transition-state theory on r²SCAN+rVV10 (no better than guessing on published processes) gives the initial uptake of tetrakis(dimethylamido)hafnium after the inhibitor acetylacetone (enol) (100 Pa; a layer with a one-molecule gap in each cell wherever it stays) on clean W(110) surface versus an a-Ta₂O₅ surface with 4.7 OH groups per nm² (precursor gas at 10 Pa) (remark: this method missed its lab check on sticking probabilities; first steps on ideal surfaces, not a film's selectivity; one patch of a glass that a learned potential made; the slab has a lower form; this approach missed its lab check on selectivity; uptake on W(110) is rough) a log10 of the W(110)/Ta₂O₅ uptake rate ratio at 150 °C of -3.4.